Simulation summary

Within r²SCAN, the (101) surface of CaSc4Rh5 in P4/mmm (ending in half a plane of CaRh over ScRh) is found to have a surface energy of 1.99 J/m2.